With r2SCAN, we obtain for Hf₄MoIn₃ [P4/mmm] a ⟨q_Bader⟩(Hf) of 0.95 e, a ⟨q_Bader⟩(Mo) of -1.21 e and a ⟨q_Bader⟩(In) of -0.87 e.
With r2SCAN, we obtain for SmNiGa₂ [Cmmm] a ⟨q_Bader⟩(Sm) of 1.55 e, a ⟨q_Bader⟩(Ni) of -0.71 e and a ⟨q_Bader⟩(Ga) of -0.42 e.
Calculations on KCaF₃ [Pm3̄m] with r2SCAN yield a ⟨q_Bader⟩(K) of 0.91 e, a ⟨q_Bader⟩(Ca) of 1.65 e and a ⟨q_Bader⟩(F) of -0.85 e.
Calculations on La₂Rh₄Sb₃ [Cmce] with r2SCAN yield a ⟨q_Bader⟩(La) of 1.48 e, a ⟨q_Bader⟩(Rh) of -0.74 e and a ⟨q_Bader⟩(Sb) of 0.00 e.
With r2SCAN, we obtain for Ca₂Cu₅Zn₁₂ [R3̄m] a ⟨q_Bader⟩(Ca) of 1.38 e, a ⟨q_Bader⟩(Cu) of -0.25 e and a ⟨q_Bader⟩(Zn) of -0.12 e.
Calculations on PrRhSi₂ [Cmcm] with r2SCAN yield a ⟨q_Bader⟩(Pr) of 1.56 e, a ⟨q_Bader⟩(Rh) of -1.45 e and a ⟨q_Bader⟩(Si) of -0.05 e.
Calculations on K₃PuO₄(OH)₂·2H₂O [P2₁/c] with r2SCAN+U yield a ⟨q_Bader⟩(K) of 0.88 e, a ⟨q_Bader⟩(Pu) of 2.78 e, a ⟨q_Bader⟩(O) of -1.13 e and a ⟨q_Bader⟩(H) of 0.60 e.
With r2SCAN, we obtain for Ag₄AuZn₄ [I4/mmm] a ⟨q_Bader⟩(Ag) of -0.10 e, a ⟨q_Bader⟩(Au) of -0.53 e and a ⟨q_Bader⟩(Zn) of 0.23 e.
With r2SCAN, we obtain for Co2Rh2Ir3 [C2/m] a ⟨q_Bader⟩(Co) of 0.47 e, a ⟨q_Bader⟩(Rh) of -0.04 e and a ⟨q_Bader⟩(Ir) of -0.28 e.
With r2SCAN+rVV10, we obtain for C₁₃H₁₄BrNO₄ [C2] a ⟨q_Bader⟩(C) of 0.15 e, a ⟨q_Bader⟩(H) of 0.08 e, a ⟨q_Bader⟩(O) of -0.85 e, a ⟨q_Bader⟩(N) of 0.44 e and a ⟨q_Bader⟩(Br) of -0.09 e.
With r2SCAN, we obtain for Y₄Ni₃Sn [Pmm2] a ⟨q_Bader⟩(Y) of 1.52 e, a ⟨q_Bader⟩(Ni) of -1.49 e and a ⟨q_Bader⟩(Sn) of -1.60 e.
Calculations on BaZnAm₂S₅ [I4/mcm] with r2SCAN yield a ⟨q_Bader⟩(Ba) of 1.52 e, a ⟨q_Bader⟩(Zn) of 0.93 e, a ⟨q_Bader⟩(Am) of 1.74 e and a ⟨q_Bader⟩(S) of -1.19 e.
With r2SCAN+rVV10, we obtain for Ni₃CoSe₈ [C2/m] a ⟨q_Bader⟩(Ni) of 0.48 e, a ⟨q_Bader⟩(Co) of 0.54 e and a ⟨q_Bader⟩(Se) of -0.25 e.
With r2SCAN, we obtain for MgAg₆Ga₅ [C2/m] a ⟨q_Bader⟩(Mg) of 1.57 e, a ⟨q_Bader⟩(Ag) of -0.26 e and a ⟨q_Bader⟩(Ga) of 0.00 e.
With r2SCAN+rVV10, we obtain for NaTl₂ScCl₆ [P2₁/c] a ⟨q_Bader⟩(Na) of 0.88 e, a ⟨q_Bader⟩(Tl) of 0.78 e, a ⟨q_Bader⟩(Sc) of 2.02 e and a ⟨q_Bader⟩(Cl) of -0.74 e.
Calculations on K₃AuI₂ [Immm] with r2SCAN+rVV10 yield a ⟨q_Bader⟩(K) of 0.82 e, a ⟨q_Bader⟩(Au) of -0.82 e and a ⟨q_Bader⟩(I) of -0.82 e.